At the collision-limit rate theory on ωB97M-V//ωB97X-D3(BJ) level, the gas-phase protolysis Cu(hfac)(vtms) + N2H4 → Cu(NH2NH)(vtms) + Hhfac (Hhfac: hexafluoroacetylacetone (enol), hfac: hexafluoroacetylacetonate, vtms: vinyltrimethylsilane, SiC5H12) (remark: this method missed its lab check on rates; no saddle was found, and the real rate may be far lower) shows a log10 of an upper bound on the reaction probability per collision (100 °C, high-pressure limit) of -21.3, a log10 of an upper bound on the reaction probability per collision (200 °C, high-pressure limit) of -16.5, a log10 of an upper bound on the reaction probability per collision (300 °C, high-pressure limit) of -13.3 and a log10 of an upper bound on the reaction probability per collision (400 °C, high-pressure limit) of -11.1. According to collision-limit rate theory on ωB97M-V//ωB97X-D3(BJ), the vapor-phase conversion of Sc(C₂H₅)Br₂ and Zn(C₂H₅)₂ into Sc(C₂H₅)₂Br and Zn(C₂H₅)Br by exchange of ligands (remark: not checked against measurements; no saddle was found, and the real rate may be far lower) has a log10 of an upper bound on the reaction probability per collision (100 °C, high-pressure limit) of -6.8, a log10 of an upper bound on the reaction probability per collision (200 °C, high-pressure limit) of -5.4, a log10 of an upper bound on the reaction probability per collision (300 °C, high-pressure limit) of -4.5 and a log10 of an upper bound on the reaction probability per collision (400 °C, high-pressure limit) of -3.9. According to collision-limit rate theory on ωB97M-V//ωB97X-D3(BJ), the vapor-phase conversion of HfCl₄ and Ga(CH₃)₃ into Hf(CH₃)Cl₃ and Ga(CH₃)₂Cl by exchange of ligands (remark: not checked against measurements; no saddle was found, and the real rate may be far lower) has a log10 of an upper bound on the reaction probability per collision (100 °C, high-pressure limit) of -3.6, a log10 of an upper bound on the reaction probability per collision (200 °C, high-pressure limit) of -2.6, a log10 of an upper bound on the reaction probability per collision (300 °C, high-pressure limit) of -1.9 and a log10 of an upper bound on the reaction probability per collision (400 °C, high-pressure limit) of -1.5. At the collision-limit rate theory on ωB97M-V//ωB97X-D3(BJ) level, the gas-phase protolysis MoH2Cl2 + H2 → MoH3Cl + HCl (remark: this method missed its lab check on rates; no saddle was found, and the real rate may be far lower) shows a log10 of an upper bound on the reaction probability per collision (100 °C, high-pressure limit) of -18.9, a log10 of an upper bound on the reaction probability per collision (200 °C, high-pressure limit) of -14.8, a log10 of an upper bound on the reaction probability per collision (300 °C, high-pressure limit) of -12.2 and a log10 of an upper bound on the reaction probability per collision (400 °C, high-pressure limit) of -10.4.